DFT results

With r2SCAN, we obtain for monoclinic silver vanadium fluoride AgVF6 (space group #12) a valence-band separation Ev1 − Ev2 of 0.09 eV.

Calculations on the 193Ir Mössbauer spectrum of CrNi6Ir (space group I4/mmm) with r2SCAN yield an Ir Mössbauer shift δ (w.r.t. Ir metal) of 1.29 mm/s.